DFT results

formula  space group  case  functional  remark  mean electron effective mass [m_e]  observed
AlBi3O6  R3, No. 146  at 9 GPa  mBJ  -  1.13  -
GeH2Br2  C2/m  -  rVV10  -  0.40  -
zinc sulfide (ZnS)  P6_3mc, No. 186  at 5 GPa  r²SCAN  -  0.20  ZnS (phase not stated) at ambient pressure: electron mass 0.28 m_e (300 K)
TiZr3O8  P-43m, No. 215  -  TM  doubtful  2.78  -
C5H9NO6S  P-1  -  LDA  doubtful  5.99  -
C26H34N4  P-1  at 1 GPa  rVV10  doubtful: the cell isn't fully relaxed  1.97  -
scheelite-type barium tungstate  -  +4.5% [001]/[110] shear strain  optB88-vdW  doubtful  1.55  -
SbInF6  R-3, No. 148  -  HSE  doubtful: it relaxed to a cell whose proportions differ from the given one's by over 8%  0.51  -